Q: What does r²SCAN+rVV10 give for FeScSe3 (I41/amd)?
A: The calculated energy band gap is 0.00 eV.

Task: estimate the r2SCAN result for KAlBi (P21/c).
Answer: calculated energy band gap 0.65 eV

Task: estimate the HSE06 result for SnSiS₃ (C2/m, #12).
Answer: calculated energy band gap 2.04 eV

Q: What does HSE06 give for LiYZrON2 (Imm2)?
A: The calculated energy band gap is 2.81 eV.